First-principles data

[r2SCAN meta-GGA] RhPt2Ga2 (P-3m1): formation energy = -0.60 eV/atom
[r2SCAN meta-GGA] ordered In0.5Al0.5P0.75Sb0.25 (R3m), -1% biaxial strain parallel to (11-20): lowest optical phonon at the zone centre (negative if imaginary) = 43.21 cm⁻¹
[rSCAN] Tl2Ba3O6 (I4/mmm): density of states within about 0.4 eV of the Fermi level = 0.064 states/eV per atom
[r2SCAN meta-GGA] Al3CuRu2 (Cmmm): density = 7.319 g/cm³, mean distance to the nearest neighbour = 2.537 Å, lattice constant a = 4.126 Å, lattice constant b = 12.50 Å, lattice constant c = 3.050 Å, mean distance from the Cu site to its 14 nearest neighbours = 2.744 Å
[PET-OMat-S (machine-learned potential)] Mg3Ir2ZnSi2 (P3m1): bulk modulus = 114 GPa
[r2SCAN meta-GGA] Ti3TaCN3 (P4/mmm): volume = 9.9 Å³/atom
[EAM (force field)] Ni5Pt (P4/mmm): volume = 11.4 Å³/atom
[r2SCAN meta-GGA] Ga2LaMg (P4/mmm) (remark: doubtful): mean Fermi velocity = 6.413 10⁵ m/s
[DFT (PBEsol)] Na3TaSe4 (I-42m): hole mass (harmonic mean over directions) = 1.711 m_e, shear modulus (Hill average) = 3.74 GPa, Young's modulus (Hill average) = 10.56 GPa, elastic constant C11 = 26.84 GPa, elastic constant C12 = 17.49 GPa
[HSE06 hybrid DFT] AuRb2H5 (I4mm): theoretical band gap = 2.58 eV
[r2SCAN meta-GGA] Bi2PdLa (P4/nmm): volume = 27.6 Å³/atom
[r2SCAN meta-GGA] ScLaO3 (R3c): lowest optical phonon at the zone centre (negative if imaginary) = 65.71 cm⁻¹
[r2SCAN meta-GGA] Sc3Ca (P-6m2): density of states within about 0.2 eV of the Fermi level = 1.697 states/eV per atom, mean Fermi velocity = 1.266 10⁵ m/s, Drude plasma energy (mean over directions) = 2.020 eV, Drude plasma energy (in the basal plane) = 2.228 eV, Drude plasma energy (along c) = 1.522 eV, resistivity times mean free path, ρλ (mean over directions) = 25.17 10⁻¹⁶ Ω m²
[r2SCAN meta-GGA] ordered BeCdSe0.5Te1.5 (Fmm2): theoretical band gap = 1.83 eV
[r2SCAN meta-GGA] Nb2Zr (Fmmm): volume = 19.7 Å³/atom
[DFT (PBEsol)] CaSnF6 (C2/m): density = 3.030 g/cm³, mean distance to the nearest neighbour = 2.009 Å, lattice constant a = 10.32 Å, lattice constant b = 5.958 Å, lattice constant c = 5.957 Å, β of the conventional cell = 125.3 °
[r2SCAN meta-GGA] Sn2CuIn (P4/mmm), on the lattice of Ag2CuIn (remark: doubtful): mean Fermi velocity = 11.81 10⁵ m/s
[rVV10] TiO2 (P-3m1): highest zone-centre vibration of the computed cell = 613.3 cm⁻¹
[rSCAN] RbKF2 (R-3m) (remark: doubtful: it includes the strain energy of another functional's geometry): formation energy = -2.87 eV/atom
[r2SCAN meta-GGA] KN3 (R-3m): density = 1.662 g/cm³, mean distance to the nearest neighbour = 1.597 Å, lattice constant a = 4.152 Å, lattice constant c = 16.28 Å, mean distance from the K site to its 6 nearest neighbours = 2.845 Å; vs experiment: KN3 (I4/mcm): density 2.038 g/cm³
[DFT (PBEsol)] Ti2VMoC4 (P2/m): volume = 9.6 Å³/atom
[MACE-MPA-0 (machine-learned potential)] Ga5N4Sb (I-4m2) (remark: doubtful: it relaxed to a cell whose proportions differ from the given one's by over 8%): volume = 14.6 Å³/atom
[DFT (PBEsol)] Mo4Ti3Ta (Pmmm): density of states within about 0.2 eV of the Fermi level = 1.449 states/eV per atom, shear modulus (Hill average) = 35.71 GPa, Young's modulus (Hill average) = 101.1 GPa, Poisson's ratio (Hill average) = 0.415, longitudinal speed of sound in a polycrystal = 5.106 km/s, transverse speed of sound in a polycrystal = 1.945 km/s
[SevenNet-0 (machine-learned potential)] HfSnSi2O7 (C2): shear modulus (Hill average) = 57.55 GPa, Young's modulus (Hill average) = 148.8 GPa, Poisson's ratio (Hill average) = 0.293, longitudinal speed of sound in a polycrystal = 6.031 km/s, transverse speed of sound in a polycrystal = 3.265 km/s, elastic Debye temperature = 461.2 K
[HSE06 hybrid DFT] WTiO5 (Amm2): formation energy = -2.46 eV/atom
[MACE-MPA-0+D3(BJ) (machine-learned potential)] AlLuIn2Se2S4 (P1): formation energy = -1.05 eV/atom
[N12] ordered PdIn0.5Ga0.5 (P4/mmm): lowest optical phonon at the zone centre (negative if imaginary) = 96.75 cm⁻¹
[DFT (PBEsol)] Ta2BaO6 (C2/m) (remark: without LO-TO splitting): highest zone-center phonon frequency = 835 cm-1
[HSE06 hybrid DFT] Ti2TaAl5 (Pmm2): formation energy = -0.41 eV/atom
[N12] SnZn2Te2Se2 (P2): lowest optical phonon at the zone centre (negative if imaginary) = 53.65 cm⁻¹
[r2SCAN+SOC] MoZrTiSi6 (P2): theoretical band gap = 0.00 eV
[HSE06 hybrid DFT] Y2SeS2 (C2/m): theoretical band gap = 2.15 eV